Simulation summary

SrSi7P10 in P1, Sm on Sr's site by r2SCAN with HSE06 band edges (remark: 4f levels left out) => (+/0) level relative to the valence band maximum 1.25 eV, (+/0) level's depth below the conduction band minimum 0.11 eV
Sr2Pd3Ge in R-3m, (10-11) surface, ending in Sr over Pd2Ge by r2SCAN => WF 2.0 eV
BiSF in No. 62 by r2SCAN+rVV10 => monolayer IP 5.93 eV, electron affinity of the monolayer 3.22 eV, out-of-plane distance between a layer's outermost nuclei 3.00 angstrom, d_interlayer (bulk) 4.27 angstrom, minimum interatomic separation between neighbouring layers 3.19 angstrom
Zn2SnSiAs4(001) surface in No. 121, half a plane of Zn termination above 2 As, from the bulk band edges by r2SCAN => electron affinity χ 4.1 eV
La3CuSiSe7 in No. 173, point defect H_{i}, at the allowed chemical potentials that minimize its formation energy by r2SCAN+rVV10 with HSE06 band edges (remark: further charges may be stable) => formation energy at the VBM for charge state +1 0.85 eV, formation energy at the VBM for charge state -1 2.88 eV
Ba2TiSi2O8(100) surface in No. 100, O termination above Ba, from the bulk band edges by HSE06 => ionisation energy 7.3 eV
2H-WS2 in P63/mmc, Cl on S's site next to a vacancy of S by r2SCAN => ΔE relative to the closest pair (lowest found, q = +1, d = 4.44 Å) 0.11 eV, ΔE relative to the closest pair (lowest found, q = +1, d = 4.74 Å) 0.05 eV
rutile GeO2 in No. 136, (As_{Ge} + As_{Ge}) complex by r2SCAN => (2+/0) level relative to the valence band maximum 2.19 eV
Zr4SiC3(10-12) surface in No. 194, half a plane of Zr termination above C, Si, half a plane of Zr, ZrC, half a plane of Zr, Zr, 2 C, C, Si, Zr, half a plane of Zr and ZrC by r2SCAN => WF 3.4 eV
CuMnCrO4 in Imma by r2SCAN => volume 10 A^3/atom
alpha-GaAsO4, point defect Va_{O}, 6c site (0.1, 0.7, 0.79) by DD-RSH-CAM (remark: further charges may be stable) => (2+/0) level relative to the valence band maximum 4.38 eV, (2+/0) level's depth below the conduction band minimum 3.57 eV
FeB4O7 in P21/m by r2SCAN+U => ΔE_hull 7 meV atom⁻¹, density 3.79 g cm⁻³
BN, Mn migration by the interstitial mechanism, zinc-blende, charge +2, unpaired electrons: 1 by HSE06 (remark: If the spin changes on the way, to 3 unpaired electrons, the barrier in r2SCAN could be as low as 2.72 eV; If the spin changes on the way, to 3 unpaired electrons, the barrier in HSE06 could be as low as 2.59 eV; In earlier runs, with structures that HSE06 relaxed itself, its barrier was 2.96 eV, so r2SCAN's may not suit this or the later methods; this method missed its lab check) => Em (3D) 2.73 eV
beta-Si3N4, (B_{Si} + O_{i}) complex by HSE06 (remark: B_Si–O_i(0) can rearrange into a lower defect; B_Si–O_i can rearrange into a lower defect) => binding energy of the complex for neutral defects (positive = bound) 1.13 eV
K3NS2O6·H2O in P-1, (010) surface, ending in OH over O by r2SCAN => energy of filled surface states above the top of the valence band 0.27 eV, mean of the two principal surface stresses (tension positive) 0.3 N/m
ErCuS2 in No. 62, point defect Va_{Cu} by r2SCAN with HSE06 band edges (remark: 4f levels left out) => (0/-) level relative to the valence band maximum 0.05 eV, (0/-) level's depth below the conduction band minimum 2.60 eV
Cd4Te3Se(11-20) surface in No. 160, Cd4Te3Se termination above Cd4Te3Se by r2SCAN+rVV10 => mean of the two principal surface stresses (tension positive) 0.3 N/m
beta-BeO, point defect H_{i} by HSE06 => (+/-) level relative to the valence band maximum 5.53 eV, (+/-) level's depth below the conduction band minimum 3.61 eV
ZnBe3O4(102) surface in No. 121, O termination above ZnBe3O2, from the bulk band edges by HSE06 => electron affinity χ 1.2 eV
YMgCu2(0001) surface in No. 194, Cu termination above Mg by r2SCAN => WF 3.7 eV
zincblende InP, (C_{P} + Zn_{In}) complex by HSE06 (remark: C_P–Zn_In(+2) can rearrange into a lower defect; the host may rearrange around C_P–Zn_In(+2)) => binding energy of the complex for (C_{P}–Zn_{In})^{2+} from C_{P}^{-} + Zn_{In}^{-} + 4 h⁺ (positive = bound) 0.28 eV
baddeleyite-type HfO2, (Mg_{Hf} + Ti_{Hf}) complex by r2SCAN => binding energy of the complex for (Mg_{Hf}–Ti_{Hf})^{0} from Mg_{Hf}^{0} + Ti_{Hf}^{0} (positive = bound) 0.35 eV, binding energy of the complex for (Mg_{Hf}–Ti_{Hf})^{2-} from Mg_{Hf}^{2-} + Ti_{Hf}^{0} (positive = bound) 0.23 eV, binding energy of the complex for (Mg_{Hf}–Ti_{Hf})^{3-} from Mg_{Hf}^{2-} + Ti_{Hf}^{-} (positive = bound) -0.35 eV
SrCaNF in No. 160, point defect Va_{F} by r2SCAN with HSE06 band edges => (+/0) level relative to the valence band maximum 1.25 eV, (+/0) level's depth below the conduction band minimum 1.60 eV, (0/-) level relative to the valence band maximum 2.32 eV, (0/-) level's depth below the conduction band minimum 0.54 eV
Cu2ZnGeTeS3(010) surface in No. 8, S termination above Cu by r2SCAN => E_surf 0.5 J m-2
Ba2YTaO6 in No. 87, point defect Ta_{Y} by r2SCAN with HSE06 band edges => (2+/+) level relative to the valence band maximum 4.62 eV, (2+/+) level's depth below the conduction band minimum 0.44 eV, (+/-) level relative to the valence band maximum 4.87 eV, (+/-) level's depth below the conduction band minimum 0.19 eV
Ag2HgSnSe2S2(010) surface in No. 42, Ag2Se2 termination above HgSnS2 and, on the other side, HgSnS2 termination above Ag2Se2 by r2SCAN+rVV10 => mean surface energy γ 0.55 J m-2, mean direction-averaged surface stress (tensile positive) 0.8 N/m
tetragonal Ruddlesden-Popper Sr3Hf2O7 in I4/mmm, (001) surface, ending in O over Sr by r2SCAN => energy of the lowest unoccupied surface state below the CBM 0.45 eV, mean of the two principal surface stresses (tension positive) 1.6 N/m
HfBi in Pmmn by r2SCAN+rVV10 => volume 27 A^3/atom
Sr4Ir in No. 64 by r2SCAN+rVV10 => magnetisation μ0M 0.009 T, spin polarisation P(EF) 5 %
Sc4NiPt2Zn(0001) surface in No. 166, half a plane of Zn termination above Sc by r2SCAN => WF 3.4 eV
hcp Er, Co at infinite dilution by r2SCAN (remark: it replaces Er; 4f moments left out) => solution energy relative to the elemental solute 1.56 eV, ΔH_sol at saturation 1.94 eV, relaxation volume ΔV_rel -20.4 Å³ per solute atom, magnetic moment of the solute atom -1.8 μB
Ag2HgGeS4 in No. 7, small electron polaron by r2SCAN (remark: no self-trapped carrier was found) => stabilisation energy of the self-trapped state 0.00 eV